DFT results

At the DFT (r2SCAN) level, a Ga dangling bond (backed by three N) with added H near the interface of Al2O3 on Al0.25Ga0.75N(0001) (0.8 Å inside Al₀.₂₅Ga₀.₇₅N from interface 1, Al₂O₃/Al₀.₂₅Ga₀.₇₅N on the (0001) Ga face) (remark: one site in one model; a lower structure may be missing; the passivant doesn't stay bonded at the defect; the defect moves or rebonds away from this site; not checked against measurements) shows a binding energy (positive if bound) relative to interstitial H 5.0 Å into the Al0.25Ga0.75N (Fermi level at the VBM of Al0.25Ga0.75N) of 0.17 eV.